Calculated properties

Compound & Space group & Theory & Result \\
\hline
Sr$_3$In$_4$Bi$_4$ & Immm & r2SCAN+rVV10 & PDOS(E$_F$) of strontium 4d orbitals per eV per atom of Sr 0.13; PDOS(E$_F$) of indium 5s orbitals per eV per atom of In 0.13; PDOS(E$_F$) of indium 5p orbitals per eV per atom of In 0.24; PDOS(E$_F$) of bismuth 6s orbitals per eV per atom of Bi 0.038; PDOS(E$_F$) of bismuth 6p orbitals per eV per atom of Bi 0.18 \\
La$_2$NiAu$_3$Sn$_4$ & P$\bar{4}$m2 & DFT-r2SCAN & PDOS(E$_F$) of lanthanum 5d orbitals per eV per atom of La 0.75; PDOS(E$_F$) of lanthanum 4f orbitals per eV per atom of La 0.12; PDOS(E$_F$) of nickel 3d orbitals per eV per atom of Ni 0.74; PDOS(E$_F$) of gold 5d orbitals per eV per atom of Au 0.10; PDOS(E$_F$) of tin 5s orbitals per eV per atom of Sn 0.065; PDOS(E$_F$) of tin 5p orbitals per eV per atom of Sn 0.37 \\
Li2Pt3Sb2 & R3m & DFT-r2SCAN & PDOS(E$_F$) of platinum 5d orbitals per eV per atom of Pt 0.46; PDOS(E$_F$) of antimony 5s orbitals per eV per atom of Sb 0.096; PDOS(E$_F$) of antimony 5p orbitals per eV per atom of Sb 0.51 \\
La6N5 & C2/m & DFT-r2SCAN & PDOS(E$_F$) of lanthanum 5d orbitals per eV per atom of La 0.47; PDOS(E$_F$) of lanthanum 4f orbitals per eV per atom of La 0.047; PDOS(E$_F$) of nitrogen 2p orbitals per eV per atom of N 0.042 \\
Cu$_3$Au$_7$Al$_2$ & P$\bar{1}$ & DFT-r2SCAN & PDOS(E$_F$) of copper 3d orbitals per eV per atom of Cu 0.091; PDOS(E$_F$) of gold 5d orbitals per eV per atom of Au 0.071; PDOS(E$_F$) of aluminum 3p orbitals per eV per atom of Al 0.40 \\
Pd$_7$Sn & Fm$\bar{3}$m & DFT-r2SCAN & PDOS(E$_F$) of palladium 4d orbitals per eV per atom of Pd 1.07; PDOS(E$_F$) of tin 5s orbitals per eV per atom of Sn 0.098; PDOS(E$_F$) of tin 5p orbitals per eV per atom of Sn 0.11 \\
ScRh$_2$Si & I4/mmm & DFT-r2SCAN & PDOS(E$_F$) of scandium 3d orbitals per eV per atom of Sc 0.21; PDOS(E$_F$) of rhodium 4d orbitals per eV per atom of Rh 0.27; PDOS(E$_F$) of silicon 3p orbitals per eV per atom of Si 0.22 \\
Ba$_2$Pd$_3$Ga$_5$ & Ibam & DFT-r2SCAN & PDOS(E$_F$) of barium 5d orbitals per eV per atom of Ba 0.45; PDOS(E$_F$) of palladium 4d orbitals per eV per atom of Pd 0.22; PDOS(E$_F$) of gallium 4s orbitals per eV per atom of Ga 0.047; PDOS(E$_F$) of gallium 4p orbitals per eV per atom of Ga 0.43 \\
LaRh$_2$Sb$_2$ & P4/nmm & DFT-r2SCAN & PDOS(E$_F$) of lanthanum 5d orbitals per eV per atom of La 0.71; PDOS(E$_F$) of lanthanum 4f orbitals per eV per atom of La 0.11; PDOS(E$_F$) of rhodium 4d orbitals per eV per atom of Rh 0.58; PDOS(E$_F$) of antimony 5s orbitals per eV per atom of Sb 0.065; PDOS(E$_F$) of antimony 5p orbitals per eV per atom of Sb 0.32 \\
TiNb$_5$Mo$_6$ & Immm & DFT-r2SCAN & PDOS(E$_F$) of titanium 3d orbitals per eV per atom of Ti 1.00; PDOS(E$_F$) of niobium 4d orbitals per eV per atom of Nb 0.42; PDOS(E$_F$) of molybdenum 4d orbitals per eV per atom of Mo 0.72 \\
CaMgAg2 & P4/mmm & DFT-r2SCAN & PDOS(E$_F$) of calcium 3d orbitals per eV per atom of Ca 0.47; PDOS(E$_F$) of silver 4d orbitals per eV per atom of Ag 0.027 \\
Sc$_4$OsCd$_3$ & P4/mmm & DFT-r2SCAN & PDOS(E$_F$) of scandium 3d orbitals per eV per atom of Sc 0.92; PDOS(E$_F$) of osmium 5d orbitals per eV per atom of Os 0.19; PDOS(E$_F$) of cadmium 4d orbitals per eV per atom of Cd 0.016 \\
ordered BaIn$_{1.5}$Ga$_{0.5}$ & Cm & DFT-r2SCAN & PDOS(E$_F$) of barium 5d orbitals per eV per atom of Ba 0.16; PDOS(E$_F$) of indium 5s orbitals per eV per atom of In 0.031; PDOS(E$_F$) of indium 5p orbitals per eV per atom of In 0.14; PDOS(E$_F$) of gallium 4s orbitals per eV per atom of Ga 0.047; PDOS(E$_F$) of gallium 4p orbitals per eV per atom of Ga 0.14 \\
Fe4GaGe3 & R3 & DFT-r2SCAN & PDOS(E$_F$) of iron 3d orbitals per eV per atom of Fe 0.72; PDOS(E$_F$) of gallium 4s orbitals per eV per atom of Ga 0.038; PDOS(E$_F$) of gallium 4p orbitals per eV per atom of Ga 0.10; PDOS(E$_F$) of germanium 4s orbitals per eV per atom of Ge 0.040; PDOS(E$_F$) of germanium 4p orbitals per eV per atom of Ge 0.12 \\
Lu$_5$Pd$_2$In$_4$ & Pbam & DFT-r2SCAN & PDOS(E$_F$) of lutetium 5d orbitals per eV per atom of Lu 0.64; PDOS(E$_F$) of lutetium 4f orbitals per eV per atom of Lu 0.002; PDOS(E$_F$) of palladium 4d orbitals per eV per atom of Pd 0.11; PDOS(E$_F$) of indium 5s orbitals per eV per atom of In 0.033; PDOS(E$_F$) of indium 5p orbitals per eV per atom of In 0.34 \\
CaMgAg$_4$ & F$\bar{4}$3m & DFT-r2SCAN & PDOS(E$_F$) of calcium 3d orbitals per eV per atom of Ca 0.79; PDOS(E$_F$) of silver 4d orbitals per eV per atom of Ag 0.053 \\